Calculated properties

formula; case; functional; internuclear distance of the fluorine-bromine bond [Å]; min. accepted H-bond length (H···A, donor O) [Å]; height h above the top non-H atom of the adsorbate-free slab [Å]
α-cristobalite SiO2(101) with 4.9 single silanols per nm²; "F atom (in a molecule with no bond to the surface; bonded to Br; accepting 2 H bonds from O; one of 2 alike) of intact adsorbed BrF3, coverage 0.61 per nm²"; r²SCAN+rVV10; 1.95; 1.77; 1.2